Simulation summary

| formula | case | method | remark | result |
|---|---|---|---|---|
| SiO2 on a Si(001) substrate | Si dangling bond (backed by three Si, a centre of the Pb family) near the interface, 0.9 Å into the Si from interface 1, total charge 0, reaction: Si-H + H2O → Si-OH + H2 | r²SCAN | one path at one site in one model; not checked against measurements | reverse barrier 1.98 eV |
| Ge(110) with one F bonded to every outermost Ge atom | etch step (*Ge)GeF3 + Br(g) → *Ge• + GeBrF3(g) (Br• breaking the last Ge-Ge back bond; once the site has reacted with 2 F2), 1.36 nm² slab cell | HSE06-D3(BJ)//r2SCAN+rVV10 with a ωB97M-V cluster correction | r2SCAN+rVV10 missed its lab check on barriers; other bonds change too; semilocal DFT tends to lower or remove radicals' barriers | ETS − E_products(ads) 2.24 eV; overall barrier including desorption (largest rise from any state to a later one) 0.49 eV |
| α-cristobalite SiO2(101) with 4.9 single silanols per nm² | etch step (*O)3SiBr + HF(g) + H2O(g) → (*O)3SiF + HBr(g) + H2O(g) (HF replacing Br, with H2O as the proton's relay), 1.63 nm² cell | HSE06-D3(BJ)//r2SCAN+rVV10 | r2SCAN+rVV10 missed its lab check on barriers; a higher saddle may lie on the way; a lower path may exist; the saddle covers only part of the step | transition-state energy relative to the adsorbed products 1.41 eV |
| dangling bond of O3≡Si• type near the SiO2/Si0.5Ge0.5(001) interface (Si0.5Ge0.5 strained to Si) | 3.6 Å into the amorphous SiO2 from interface 2, total charge 0, reaction: Si-Cl + H2O → Si-OH + HCl | r2SCAN+rVV10 | one path at one site in one model; not checked against measurements | reverse barrier 1.31 eV |
| bare Si(100)-p(2×2) with asymmetric dimers | reaction SiH(NMe2)3 → SiH(NMe2)2* + NMe2* (dissociative adsorption), A_cell = 1.18 nm² | rev-vdW-DF2//r2SCAN+rVV10 | r2SCAN+rVV10 missed its lab check on barriers; other bonds change too | reverse barrier 1.17 eV |
| unpassivated GaN(10-10) surface | etch step *GaCl + Cl2(g) → *GaCl-Cl + Cl (on 1 N), where Cl is shared with Ga (Cl2 splitting its Cl-Cl bond; once the site has reacted with 1 Cl2), 0.99 nm² slab cell | ωB97M-V//r2SCAN+rVV10 | not checked against measurements; a barrierless path may exist; a higher saddle may lie on the way; a lower path may exist; other bonds change too; the product is barely a minimum; the product isn't quite the equation's; the saddle covers only a later part of the step; the saddle covers only part of the step | reverse barrier 0.04 eV |
| bare (0001)-oriented α-Al2O3 substrate | reaction BCl3 → BCl2* + Cl* (dissociative adsorption), in-plane supercell area 1.37 nm² | HSE06-D3(BJ)//r2SCAN+rVV10 | r2SCAN+rVV10 missed its lab check on barriers; the product has a lower form | reverse barrier 0.15 eV |
| a Si dangling bond (backed by three Si) near the interface of Al2O3 on Si(001) | 0.5 Å into the Si from interface 2, the lower (001) face of Si against Al2O3, total charge 0, reaction: Si-H + H2O → Si-OH + H2 | RPBE | one path at one site in one model; not checked against measurements | reverse barrier 2.00 eV |
| O vacancy near the polar 4H-SiC/SiO2 interfaces (model 3) | 1.9 Å into the amorphous SiO2 from interface 1, the Si face, (0001), of 4H-SiC against SiO2, total charge 0, reaction: Si-Si + H2 → Si-H + H-Si | r²SCAN | one path at one site in one model; not checked against measurements | reverse barrier 2.59 eV |
| β-Si3N4(0001) with 6.0 Cl and 6.0 NH per nm² | etch step (*N)2SiCl2 + HF(g) → (*N)SiCl2F + *NH (HF breaking the Si-N back bond; once the site has reacted with 1 HCl; the site also has a dative bond to *NH2), 1.50 nm² cell | HSE06-D3(BJ)//r2SCAN+rVV10 with a CCSD(T) cluster correction | r2SCAN+rVV10 missed its lab check on barriers; a barrierless path may exist; includes the relief of any strain from the step before; other bonds change too | reverse barrier 2.56 eV |
| dangling bond of O3≡Si• type near the SiO2/Si0.75Ge0.25(001) interface (Si0.75Ge0.25 strained to Si) | 3.6 Å into the amorphous SiO2 from interface 2, total charge 0, reaction: Si• + H2O → Si-OH + H | r2SCAN+rVV10 | one path at one site in one model; the bonds that change differ from those named; the released atom ends up bonded, not free; more than one step, with one saddle converged; not checked against measurements | reverse barrier 1.91 eV |
| aminated monoclinic HfO2(001) with bridging NH2 at 3.8 per nm² and bridging OH at 3.8 per nm² | etch step *Hf + *OH + HF(g) + H2O(g) → *Hf-F + H2O(g) + H2O(g) (HF turning OH into H2O, with H2O as the proton's relay), 1.06 nm² slab cell | r2SCAN+rVV10 | not checked against measurements; a barrierless path may exist; other bonds change too; the path doesn't form the gaseous product; the surface is metastable, as it has a lower form | ETS − E_products(ads) 0.82 eV |
| OH-terminated amorphous Ta2O5 (4.7 OH/nm²) | reaction O-Zr(C5H5)(NMe2)2* + H2O → O-Zr(C5H5)(NMe2)(OH)* + HNMe2 (co-reactant's ligand exchange; following O-H* + ZrCp(NMe2)3 → O-Zr(C5H5)(NMe2)2* + HNMe2; the grafted Zr is bonded to one O of the surface; one surface proton has also moved), in-plane supercell area 1.27 nm² | ωB97M-V//r2SCAN+rVV10 | r2SCAN+rVV10 missed its lab check on barriers; a barrierless path may exist; a lower path may exist; one patch of a glass that a learned potential made; other bonds change too; the starting surface has a lower form | barrier for the back reaction of the adsorbed products 1.80 eV; overall energy barrier including desorption (largest rise from any state to a later one) 0.68 eV |
| H-covered Si0.5Ge0.5(100) surface (2×1, 1 H on each dimer atom) | etch step (*GeH)(*Si)2SiH + Cl2(g) → (*Si)2SiHCl + *GeHCl (Cl2 breaking the Si-Ge dimer bond), Si site with initial bond lengths Si–H 1.49 Å, Si–Si 2.35 and 2.36 Å, Si–Ge 2.46 Å, cleavage of the 2.46 Å bond, 1.22 nm² surface cell | HSE06-D3(BJ)//r2SCAN+rVV10 | r2SCAN+rVV10 missed its lab check on barriers; a lower path may exist; for an etchant aimed at that atom, though a free one may go elsewhere; one random arrangement of the alloy; the molecule's second half may instead land elsewhere or escape | reverse barrier 3.51 eV |
| hydroxylated β-Ga2O3 substrate, (010) face, OH site density 5.8 nm^-2 (terminal) and 5.8 nm^-2 (bridging) | reaction O-H* + Ga(NMe2)3 → O-Ga(NMe2)2* + HNMe2 (first ligand exchange), in-plane supercell area 1.37 nm² | ωB97M-V//r2SCAN+rVV10 | r2SCAN+rVV10 missed its lab check on barriers; a higher saddle may lie on the way; other bonds change too; the saddle covers only a later part of the step; the saddle covers only part of the step | barrier for the back reaction of the adsorbed products 0.19 eV |
| vacant O site near the amorphous SiO2/monolayer MoS2 interface | 4.5 Å into the amorphous SiO2 from interface 1, total charge 0, reaction: Si-Si + H2O → Si-OH + H-Si | RPBE | one path at one site in one model; may include a change elsewhere in the stack; the products have a lower arrangement; not checked against measurements | reverse barrier 2.68 eV |
| a-Si2N2O (1.7 NH2 nm⁻², 3.4 OH nm⁻², 3.4 NH nm⁻²) | etch step (*N)(*O)2Si(NH2) + HF(g) + NH3(g) → (*N)(*O)SiF(NH2) + *OH + NH3(g) (HF breaking the Si-O back bond, with NH3 as the proton's relay), Si site with initial bond lengths Si-O 1.63, 1.64 Å and Si-N 1.71, 1.72 Å, breaking the 1.63 Å bond, 1.18 nm² cell | RPBE//r2SCAN+rVV10 | r2SCAN+rVV10 missed its lab check on barriers; a higher saddle may lie on the way; its edge-sharing tetrahedra may be unusually reactive; one patch of a glass that a learned potential made; one site of one small amorphous model; the saddle covers only a later part of the step; the saddle covers only part of the step; the surface is metastable, as it has a lower form | transition-state energy relative to the adsorbed products 0.79 eV |
| bare Al(111) | reaction WF6 → WF5* + F* (dissociative adsorption), 1.10 nm² cell | rev-vdW-DF2//r2SCAN+rVV10 | r2SCAN+rVV10 missed its lab check on barriers; a higher saddle may lie on the way; the saddle covers only a later part of the step; the saddle covers only part of the step | reverse barrier 0.20 eV |